Simulation summary

formula	space group	system	theory	remark	result
BiSc3S6	P21/m	Cl on S's site	the study of a defect in HSE06 (with r2SCAN's lattice and size correction)	-	HSE06 donor charge transition level below the conduction band minimum 0.62 eV; HSE06 acceptor ionisation energy of the defect, measured from the top of the valence band 1.78 eV; min(E$_{T}$ − E$_{V}$, E$_{C}$ − E$_{T}$) for the deepest defect level in HSE06 0.62 eV
PbAc2I2	P-3m1	-	r2SCAN+rVV10	-	formation energy from the elements -1.37 eV per atom
NdNi2As2	I4/mmm, no. 139	(103) surface	r2SCAN	-	r²SCAN adsorption energy of F -1.308 eV
AgAuZn$_{2}$	Fm-3m	-	r2SCAN	-	density ρ 11.66 g cm⁻³; decomposition energy (negative if stable) -5 meV/atom; cohesion energy 2.47 eV per atom; D(E$_{F}$) 0.23 per eV per atom
Cu$_{2}$FeSn$_{3}$S$_{8}$(10-11)	R-3m	NSP calculation	r2SCAN+rVV10	may be polar	specific surface energy 0.62 J/m²
Lu8Y7AlO16(O2)8	Cm	-	r2SCAN	-	bulk modulus K 157 GPa
Ca$_{3}$MgSe$_{4}$	Cmmm	-	the study of doping limits (r2SCAN+rVV10, against HSE06's band edges)	-	p-type doping limit relative to the valence band maximum -0.30 eV; n-type doping limit (E$_{CBM}$ − E$_{F}$) 0.16 eV
LaPt$_{5}$Ge$_{2}$	Immm	-	r2SCAN	-	density ρ 14.70 g cm⁻³; decomposition energy (negative if stable) 31 meV/atom; cohesion energy 5.77 eV per atom; D(E$_{F}$) 0.45 per eV per atom
Hg$_{4}$BeSe$_{5}$	I-4	-	HSE06	-	calculated smallest valence-to-conduction band separation at the same k-point 0.62 eV; calculated electronic band gap E$_{g}$ with SOC included 0.50 eV
In$_{6}$Te$_{7}$	P2$_{1}$/m	-	r2SCAN+rVV10	-	cell volume per atom 31.2 Å³/atom
LiSrN	P4$_{2}$/mmc	-	HSE06	-	calculated E$_{g}$ 1.14 eV
Y2Hf2N3	C2/m	(201) surface	r2SCAN+rVV10	-	specific surface energy 1.97 J/m²
Mn3Ga2Si3O12	Ia-3d	-	r2SCAN+U	-	cell volume per atom 10.2 Å³/atom
Ag2Ga2Se3S	C2	-	r2SCAN	-	net magnetization 0.00 Bohr magnetons per atom
MoO$_{3}$-II	P2$_{1}$/m	-	G₀W₀@r2SCAN (with r2SCAN's spin-orbit coupling added)	-	calculated E$_{g}$^dir (G0W0+SOC) 4.61 eV; calculated minimum direct gap minus fundamental gap from G0W0 with spin-orbit coupling 0.94 eV
SrCu$_{2}$GeSe$_{4}$	Ama2	-	HSEsol	-	formation energy from the elements -0.85 eV per atom